Calculated properties

Task: estimate the HSE result for interstitial Pt in ZrSiO4 (space group I41/amd).
Answer: distance from the Pt atom to its nearest neighbour, Si (charge -3) 2.21 Å